Calculations on Nb substituting for Ru in B2 TiRu (space group Pm-3m) (25% Nb) with DFT-LDA yield a density of states N(E) averaged over approximately EF ± 0.4 eV of 0.864 states/eV per atom. With MEAM (force field), we obtain for NiFe₄Mn₂ (112̄0) (space group R3̄m, #166) (film 3.6 angstroms in thickness) a surface energy per unit area of 2.07 J/m². Calculations on a neutral lanthanum vacancy in CuLaOTe (space group P4/nmm, #129) (supercell size: 32 atoms, reference: pure elements) with HSE06 hybrid DFT (remark: doubtful: it includes the strain energy of another functional's geometry) yield an E_f of 8.38 eV. With vdW-DF2, we obtain for GaAlIn₄As₄Sb₂ (space group C2/m, #12) (remark: doubtful: it includes the strain energy of another functional's geometry) a mixing energy relative to In₂AlAs₂Sb and In₂GaAs₂Sb in the P3̄m1 structure of 0.108 meV/atom. With SG4, we obtain for oxygen at the nitrogen position (site 2 of 3) in Mo₂Nb₂CN₃ (space group P2/m, #10) (1-in-12 replacement) a density of states N(E) averaged over approximately EF ± 0.4 eV of 0.343 states/eV per atom. With r2SCAN meta-GGA, we obtain for AlTa₂Hf₂C₃ (space group P6₃/mmc, #194) a density of states N(E) averaged over approximately EF ± 0.4 eV of 0.238 states/eV per atom. Calculations on a (100) film of CoBaSi₂ (film thickness ~10 Å, plane indexed on the ordered lattice) with SOGGA yield a density of states N(E) averaged over approximately EF ± 0.2 eV of 0.820 states/eV per atom. Calculations on AgZr₄ (1 0 1) (space group I4/m, #87) (film 7.1 angstroms in thickness) with GGA-PBEsol yield a workfunction of 3.41 eV. Calculations on V₃NbO₈ (space group C2/m, #12) with r2SCAN meta-GGA yield an average distance from V to its 4 nearest neighbors of 1.851 Å and an average distance from Nb to its 4 nearest neighbors of 2.004 Å. With PBEsol+DMFT, we obtain for neutral oxygen in an interstitial position in MoTaCN (space group P3̄m1, #164) (supercell of 32 atoms) a largest screened d-shell local moment in the paramagnetic phase of 0.144 μB and a largest equal-time local magnetic moment of any d shell of 1.742 μB. Calculations on indium at the germanium position (site 2 of 3) in ordered Sn₀.₄Ge₀.₆ (space group C2/m, #12) (1-in-18 replacement) with AM05 yield a density of states N(E) averaged over approximately EF ± 0.4 eV of 0.150 states/eV per atom. With HSE06 hybrid DFT, we obtain for Zn₃ZrSc (space group Cmcm, #63) a calculated Eg of 0.00 eV.